DFT results

[PBE] AlGa2P3 (space group Cmc21): volume = 20.9 Å³/atom
[PBE] MoN (space group P63/mmc), neutral Mo vacancy (site 2 of 2), 32-atom cell, Mo-rich (remark: doubtful: it includes the strain energy of another functional's geometry): formation enthalpy = -0.32 eV
[r2SCAN] Hg₂Pt (space group P4/mmm, #123), Ag substitutional on Pt (AgPt), 1-in-8 replacement: density of states within about 0.4 eV of the Fermi energy = 0.306 states/eV per atom
[PBE+D3(BJ)] Br₂NbSe₂ (space group C2/m, #12): heat of formation = -0.87 eV/atom
[LDA] ordered K₀.₅Na₀.₅H, (110) slab, approximately 10 Å thick, {100} in cubic notation: E_vac − E_CBM = 1.36 eV
[PBEsol] (010)-oriented O₇Sc₂SiTi surface (space group Cm, #8), film thickness 4.3 Å: E_vac − E_CBM = 2.13 eV
[PBEsol] Pt2GeSi (space group P4mm), (110) surface, 9.8 Å film: mean NN distance = 2.461 Å, distance between the top and bottom atomic planes of the slab = 7.590 Å, shortest nearest-neighbor distance = 2.414 Å
[PBEsol] rock-salt PbSe (space group Fm-3m), (001) surface, 9.2 Å film: E_vac − E_CBM = 3.77 eV; vs expt.: PbSe (Fm-3m): electron affinity 4.2 eV
[PBE] LaNaOSe (space group R3m, #160): CBM effective mass = 0.44 m_0
[PBE] ordered Sn₀.₂₅Ge₀.₇₅ (space group Cc, #9): calculated band gap = 0.00 eV
[MACE-MPA-0 (machine-learned potential)] NiRu₃ (space group Cmc2₁, #36): lowest Γ-point phonon frequency excluding acoustic modes (imaginary reported as negative) = 114.4 cm-1
[r2SCAN] AlNbO₄ (space group I4̄m2, #119), neutral Al antisite on the Nb site (AlNb), 30 atoms per supercell: total magnetization of the cell = 2 Bohr magnetons, largest single-site spin moment (m_max) = 0.625 Bohr magnetons
[PBE+D3(BJ)] BiSbSeTe2 (space group P21/m), sheet, 3 layers: ionization energy = 4.90 eV
[PBE] (001)-oriented FeSi-type AuBe surface, film thickness 7.0 Å: density of states within about 0.2 eV of the Fermi energy = 0.311 states/eV per atom
[PBEsol] α-LiAlO2 (space group R-3m), (11-20) surface, 11.2 Å film: mean NN distance = 1.895 Å, distance between the top and bottom atomic planes of the slab = 9.828 Å, shortest nearest-neighbor distance = 1.764 Å
[HSE06@PBE] ordered In₀.₅Ga₀.₅Se (space group Pm, #6), two-dimensional crystal, layer count 2: ionization energy = 5.96 eV
[PBEsol] ordered Ge₀.₁Si₀.₉ (space group R3m, #160), neutral Si-site vacancy (VSi) (site 8 of 9), 40-atom host supercell, Ge-rich regime (remark: doubtful): formation enthalpy = 3.16 eV
[PBEsol] rhombohedral Sb (space group R3̄m, #166), As substitutional (AsSb), 1-in-32 replacement (remark: doubtful: it includes the strain energy of another functional's geometry): substitution energy E_sub = 0.09 eV
[rev-vdW-DF2] NbWS4 (space group Pmma), neutral S-on-W antisite, 24-atom cell, from the pure elements (remark: doubtful: it includes the strain energy of another functional's geometry): formation enthalpy = 4.47 eV
[r2SCAN] 3R-AlCuO₂, Zn substitutional on Cu (ZnCu), 1-in-7 replacement: a = 2.842 Å, lattice constant c = 17.15 Å, mean distance between the dopant and its 2 nearest neighbours = 1.993 Å, atomic volume change ΔΩ/Ω_0 = 0.993 %
[PBEsol] matlockite-type BaClF (space group P4/nmm, #129): heat of formation = -3.31 eV/atom
[PBE+D3(BJ)] ordered WS₀.₅Se₁.₅ (space group P6̄m2, #187), I substitutional on Se (ISe) (site 3 of 3), 1-in-18 replacement: substitution energy E_sub = 1.72 eV
[PBEsol] FeB (space group Pnma): heat of formation = -0.45 eV/atom; vs expt.: formation enthalpy -71.13 kJ/mol (298 K)
[MACE-MPA-0 (machine-learned potential)] B2 AuMg (space group Pm3̄m, #221), neutral Mg antisite on the Au site (MgAu), 32-atom host supercell, Au-rich regime: formation enthalpy = 2.12 eV
[PET-OMat-S (machine-learned potential)] CuGaI₄ (space group I4̄, #82), Cd substitutional on Cu (CdCu), 1-in-5 replacement (remark: doubtful: it relaxed to a cell whose proportions differ from the given one's by over 8%): substitution energy E_sub = -0.22 eV
[PET-OMAD-S+D3(BJ) (machine-learned potential)] HfSSe (space group P3m1, #156), Zr substitutional on Hf (ZrHf) (site 4 of 5), 1-in-15 replacement: substitution energy E_sub = -0.03 eV
[PBE] HfZrTi2N4O2 (space group P1): maximum phonon frequency at Γ (simulation cell) = 795.6 cm-1, E_mix (ref. ZrTiN₂O and HfTiN₂O, both Cc) = 0.349 meV atom⁻¹
[vdW-DF] (112̄0)-oriented AlCu surface (space group R3̄m, #166), film thickness 7.0 Å: density of states within about 0.2 eV of the Fermi energy = 0.339 states/eV per atom
[PBE] K₂O₇Pb₂Si₂ (space group P3̄, #147), N substitutional on O (NO) (2-fold site), 1-in-14 replacement (remark: doubtful): total magnetization of the cell = 1 Bohr magnetons, largest single-site spin moment (m_max) = 0.449 Bohr magnetons
[HSE06] Li3LaBi2, (10-10) film, about 12 Å thick, with Ag for the outermost Li (remark: doubtful: the step to a band edge, which was taken from another method's bands, may not hold here): calculated band gap = 0.25 eV
[PBEsol] (110)-oriented ordered Sn₀.₅Ge₀.₅ surface (space group F4̄3m, #216), H-terminated 10.8 Å slab: nucleus-to-nucleus film thickness excluding hydrogen atoms = 8.558 Å, d_min (non-H atoms only) = 2.623 Å
[PBE+D3(BJ)] BrPV (space group P3m1, #156), two-dimensional crystal, layer count 2 (remark: doubtful): work function = 5.06 eV